TiCoSi (P-62m), (0001) biaxial strain, ε = +1% | GGA-PBE | softest optical mode frequency at q = 0 (negative if unstable): 93.51 cm⁻¹
BaB2S4 (Cc), -1.2% biaxial strain in the (100) plane | PBEsol+D3 (remark: doubtful: the k-points may have missed a band edge, or a crossing of bands) | electron effective mass: 1.44 mₑ